{"compound": "single Ru adatom on the Ni(111) surface", "method": "RPBE", "distance to the nearest Ni atom (at the easiest hop's saddle) [Å]": 2.30, "height above the clean surface's outermost atom (at the easiest hop's saddle) [Å]": 1.80, "Bader charge (at the easiest hop's saddle) [e]": 0.05, "magnitude of its Hirshfeld spin moment (at the easiest hop's saddle) [μB]": 2.42}
{"compound": "single nickel adatom on one pseudomorphic layer of Ni on Ru(0001)", "method": "GGA-PBEsol", "remark": "it's partly embedded in the top layer; the added element's arrangement is assumed", "distance to the nearest Ni atom (at its lowest site) [Å]": 2.17, "height above the clean surface's outermost atom (at its lowest site) [Å]": 0.59, "Bader charge (at its lowest site) [e]": -0.06, "magnitude of its Hirshfeld spin moment (at its lowest site) [μB]": 0.40}
{"compound": "isolated Ni adatom on the bare NiAl(110) surface", "method": "r²SCAN+rVV10", "distance to the nearest Ni atom (at the easiest hop's saddle) [Å]": 2.20, "height above the clean surface's outermost atom (at the easiest hop's saddle) [Å]": 1.63, "Bader charge (at the easiest hop's saddle) [e]": -0.46, "magnitude of its Hirshfeld spin moment (at the easiest hop's saddle) [μB]": 0.84}
{"compound": "single Ru adatom on Cu(100) covered by one pseudomorphic Ni layer", "method": "GGA-PBEsol", "remark": "the added element's arrangement is assumed", "distance to the nearest Ni atom (at the easiest hop's saddle) [Å]": 2.19, "height above the clean surface's outermost atom (at the easiest hop's saddle) [Å]": 1.45, "Bader charge (at the easiest hop's saddle) [e]": 0.07, "magnitude of its Hirshfeld spin moment (at the easiest hop's saddle) [μB]": 2.20}